DFT results

A surface Co atom (bonded to 9 Co, and to 2 C of the adsorbate; 0.1 Å above the adsorbate-free surface's top heavy atom; one of 2 alike) beside intact adsorbed PhSH on bare (0001)-oriented cobalt surface (θ = 1.19 nm⁻²) was studied in r2SCAN+rVV10 (remark: at best metastable, as a reacted form is lower), where its shortest bond length Co-Co equals 2.42 Å, its longest bond length Co-Co equals 2.58 Å, its shortest bond length Co-C (to the adsorbate) equals 2.03 Å and its longest bond length Co-C (to the adsorbate) equals 2.37 Å.